Y2Rh5Zn2Sb [P4/mbm] was studied in r²SCAN, where its unscreened plasma frequency equals 3.31 eV, its root mean square (RMS) electron velocity on the Fermi surface equals 3.97 ×10⁵ m/s, its electrical resistivity times electron MFP equals 19.6 ×10⁻¹⁶ Ω m², its lowest free-carrier plasma energy equals 2.39 eV, its Drude plasma energy (maximum over directions) equals 4.62 eV and its ρλ product along the best axis equals 11.2 ×10⁻¹⁶ Ω m².

Within r²SCAN, Ti4AgN2 [Cmcm] is found to have a principal component of the electric field gradient at the silver site of 7.44 ×10²¹ V/m², an electric field gradient asymmetry η at the silver nucleus of 0.77, a principal component of the electric field gradient at the nitrogen site of 0.05 ×10²¹ V/m², an electric field gradient asymmetry η at the nitrogen nucleus of 0.52, a size of the N NMR quadrupolar coupling CQ of 0.026 MHz and a highest zero-field quadrupole resonance frequency of the N nuclei of 0.023 MHz.